With r2SCAN+U, we obtain for FeTcF₇ (Cm, no. 8) a net magnetization of 0.22 Bohr magnetons per atom.
With r2SCAN+U, we obtain for Cs4Mn3V4O15 (R3) (remark: the magnetic order is undecided) a net magnetization of 0.19 Bohr magnetons per atom.
Calculations on MgAl₂P₂ (R3̄m, no. 166) with r²SCAN yield a net magnetization of 0.00 Bohr magnetons per atom.
With r²SCAN, we obtain for LuCoAl (Pnma) a net magnetization of 0.00 Bohr magnetons per atom.
With r²SCAN, we obtain for PaCoGe (Pnma, no. 62) a net magnetization of 0.00 Bohr magnetons per atom.
Calculations on Ag₃F₄ (P2₁/c, no. 14) with r²SCAN (remark: the magnetic order is undecided) yield a net magnetization of 0.14 Bohr magnetons per atom.
Calculations on AgAlSiS₄ (I4̄, no. 82) with GGA-PBE yield a net magnetization of 0.00 Bohr magnetons per atom.
With r2SCAN+U, we obtain for KFeWO₅ (P321, no. 150) a net magnetization of 0.00 Bohr magnetons per atom.
With r²SCAN, we obtain for LiGaSi2N4 (I-4) a net magnetization of 0.00 Bohr magnetons per atom.
With GGA-PBE, we obtain for AgFe2VO6 (C2) a net magnetization of 0.00 Bohr magnetons per atom.
Calculations on MnTcI₂Br₄ (C2, no. 5) with r2SCAN+U yield a net magnetization of 0.00 Bohr magnetons per atom.
Calculations on Rb₂FeO₃ (Cmcm, no. 63) with r2SCAN+U (remark: the magnetic order is undecided) yield a net magnetization of 0.67 Bohr magnetons per atom.
With r²SCAN, we obtain for MgZnFe₄O₈ (R3m, no. 160) a net magnetization of 0.71 Bohr magnetons per atom. In the lab, Mg0.5Zn0.5Fe2O4 (alloy, Fd-3m) shows a saturation moment per atom of 0.7 μB.
With GGA-PBE, we obtain for LaCuOS (P4/nmm, no. 129) a net magnetization of 0.00 Bohr magnetons per atom.
With r2SCAN+U+rVV10, we obtain for Sr₃Co₂O₅Cl₂ (Immm, no. 71) a net magnetization of 0.00 Bohr magnetons per atom.
Calculations on GePO2F5 (C2) with r²SCAN yield a net magnetization of 0.00 Bohr magnetons per atom.
With r²SCAN, we obtain for Ba2Fe2O5 (R-3m) a net magnetization of 0.00 Bohr magnetons per atom.
Calculations on KY₃F₁₀ (Fm3̄m, no. 225) with r²SCAN yield a net magnetization of 0.00 Bohr magnetons per atom.
With r2SCAN+U, we obtain for Li4FeCr3O8 (C2/m) a net magnetization of 0.12 Bohr magnetons per atom.
Calculations on CaGeO₂(OH)₂ (Cc, no. 9) with r2SCAN+rVV10 yield a net magnetization of 0.00 Bohr magnetons per atom.
Calculations on RbTlCl₂ (Fm3̄m, no. 225) with HSEsol yield a net magnetization of 0.00 Bohr magnetons per atom.
Calculations on PtSe2 (P-3m1) with r²SCAN yield a net magnetization of 0.00 Bohr magnetons per atom.
Calculations on U₃TiSb₅ (P6₃/mcm, no. 193) with r²SCAN (remark: the magnetic order is undecided) yield a net magnetization of 0.90 Bohr magnetons per atom.
With r²SCAN, we obtain for Sc2GaAl (Amm2) (remark: the magnetic order is undecided) a net magnetization of 0.00 Bohr magnetons per atom.
Calculations on MnV₂O₅ (Cc, no. 9) with PBE+U yield a net magnetization of 0.00 Bohr magnetons per atom.
Calculations on Fe2RhPt4Cu (P4mm) with r²SCAN yield a net magnetization of 1.11 Bohr magnetons per atom.
With r²SCAN, we obtain for CsBaPoF (P4/nmm, no. 129) a net magnetization of 0.00 Bohr magnetons per atom.
With GGA-PBE, we obtain for ErCo₂B₂ (C2/c, no. 15) (remark: 4f moments left out) a net magnetization of 0.00 Bohr magnetons per atom.
Calculations on GaTaO₄ (Pnc2, no. 30) with r2SCAN+rVV10 yield a net magnetization of 0.00 Bohr magnetons per atom.
With r2SCAN+U, we obtain for Cu₂V₂F₁₅ (P1̄, no. 2) (remark: the magnetic order is undecided) a net magnetization of 0.05 Bohr magnetons per atom.
With r²SCAN, we obtain for MnTiF6 (R-3) a net magnetization of 0.00 Bohr magnetons per atom.
Calculations on YNi5Si3 (Cmcm) with r²SCAN yield a net magnetization of 0.00 Bohr magnetons per atom.